r²SCAN predicts that Ag3Ge5P6 (I-43m) has a static ε_r of 18.1.

r²SCAN predicts that trigonal O2SY2 has an ε_∞ of 4.73, an ionic permittivity of 8.51, a refractive index of 2.18, a birefringence of 0.014, a below-gap reflectance of 0.137 and an electronic polarisability of 10.9 Å³ per formula unit. In the lab, it shows a refractive index of 2.15.

r²SCAN + spin-orbit coupling predicts that positive charge carriers (holes) in O16Sr2Zr7 (R-3) has a maximum power factor per unit relaxation time (PF/τ) at 300 K of 6.4 ×10¹⁰ W/(m K² s), a maximum power factor per unit relaxation time (PF/τ) at 600 K of 12 ×10¹⁰ W/(m K² s) and a maximum power factor per unit relaxation time (PF/τ) at 900 K of 16 ×10¹⁰ W/(m K² s).

HSE06 + spin-orbit coupling predicts that W3MoTe6Se2 (P3m1) has an intrinsic carrier concentration at 300 K of 4.6e+16 per cm³, an intrinsic carrier concentration at 600 K of 2.1e+18 per cm³ and an intrinsic carrier concentration at 900 K of 9.5e+18 per cm³.

r²SCAN gives Ho2S4Zn (Pnma) (at 600 K) an a-axis phonon thermal conductivity κ_ph of 1.6 W/mK, a b-axis lattice thermal conductivity of 2.3 W/mK and a phonon thermal conductivity parallel to c of 2.1 W/mK.

r²SCAN + spin-orbit coupling gives positive charge carriers (holes) in BaCuS2SeY (Cmcm) a thermopower S with 1e+18 carriers/cm³ at 600 K of 640 uV/K, a thermopower S with 1e+19 carriers/cm³ at 600 K of 443 uV/K, a thermopower S with 1e+20 carriers/cm³ at 600 K of 257 uV/K and a thermopower S with 1e+21 carriers/cm³ at 600 K of 104 uV/K.

HSE06 + spin-orbit coupling predicts that positive charge carriers (holes) in CsH6Li2N3 (Cmcm) has a thermopower S with 1e+18 carriers/cm³ at 900 K of 729 uV/K, a thermopower S with 1e+19 carriers/cm³ at 900 K of 531 uV/K, a thermopower S with 1e+20 carriers/cm³ at 900 K of 334 uV/K and a thermopower S with 1e+21 carriers/cm³ at 900 K of 149 uV/K.

r²SCAN+rVV10 and r²SCAN gives Sn(PF6)F (P1) (remark: signs depend on the cell's orientation) a piezoelectric charge coefficient d31 of 0.2 pC/N, a piezoelectric charge coefficient d32 of -0.8 pC/N, a piezoelectric charge coefficient d33 of 2.0 pC/N, a piezoelectric charge coefficient d34 of -3.6 pC/N, a piezoelectric charge coefficient d35 of 15.9 pC/N and a piezoelectric charge coefficient d36 of -1.7 pC/N.